Calculated properties

[MACE-MPA-0 (machine-learned potential)] RhPt5 [Cmmm], -3% biaxial strain in the (010) plane: min. optical phonon freq. at Γ (imag. as negative) = 85.68 cm⁻¹
[PET-MAD-S 1.6 (machine-learned potential)] CdPt3 [#221], +0.8% (001) biaxial strain: min. optical phonon freq. at Γ (imag. as negative) = 103.4 cm⁻¹
[HSE06] rhenium diboride [#166]: min. optical phonon freq. at Γ (imag. as negative) = 87.72 cm⁻¹
[SOGGA] lithium niobite (LiNbO2), +2% (10-10) biaxial strain: min. optical phonon freq. at Γ (imag. as negative) = 60.60 cm⁻¹, orientationally averaged electronic relative permittivity εr,∞ = 8.520, direction-averaged n(0) = 2.919